Simulation summary

r2SCAN with HSE06 band edges run on Ge2SiO6 (C2/c), F on O's site, site 8f at 0.1 0.17 0.16 finished: unpaired electrons (charge +1) = 0.00, unpaired electrons (charge 0) = 1, unpaired electrons (charge -1) = 0.00
HSE06 run on tetragonal Mg2SnSiAs4 (I-4, No. 82), substitutional P impurity at the Si site (P_Si) finished: transition level above valence band (+1/0) = 1.57 eV, transition level below conduction band (+1/0) = 0.33 eV, transition level above valence band (0/-1) = 1.65 eV, transition level below conduction band (0/-1) = 0.24 eV